Simulation summary

Within DD-PBE0 on HSE06 geometries, manganese on the indium site in bixbyite diindium trioxide (charge 0, spin 2, on the In site with 6 O at a mean 2.19 Å, about C2 symmetry, nucleus: In with 6 O at 2.10 to 2.23 Å, 3.87 Å from the atom with the most spin, mean of 2 alike) (remark: the isotropic part lacks core polarization) is found to have a ¹¹⁵In isotropic hyperfine constant of 5.33 MHz and a b(¹¹⁵In) (A∥ = a + 2b) of 0.40 MHz.
Within DFT-HSE06, Ga on Zn's site next to a vacancy of In in InGaZnO4 (P2/m) (Ga and Zn ordered in rows, charge -1, spin 1/2, on the In site with 6 O at a mean 2.19 Å, about Cs symmetry, nucleus: In with 6 O at 2.10 to 2.27 Å, 2.22 Å from the atom with the most spin, mean of 2 alike) (remark: the isotropic part lacks core polarization) is found to have a ¹¹⁵In isotropic hyperfine constant of -78.6 MHz and a b(¹¹⁵In) (A∥ = a + 2b) of -2.13 MHz.